Simulation summary

r2SCAN ΔSCF on HSE06 geometries gives a Hf atom (bonded to 6 O at 1.98 to 2.13 Å; 3.5 Å from the defect's centre; 3.4 Å into the amorphous HfO2 from the interface) at interstitial H (charge +1; 5.8 Å into the amorphous HfO2 from the interface) in a stack of amorphous HfO2 on amorphous SiO2 (remark: atoms' shifts narrowly missed their lab check; one small model of the interface; the frozen core made Hf's shifts 21% too large in test molecules) a ΔEB(Hf 4f) relative to the same atom in the defect-free system of 0.13 eV.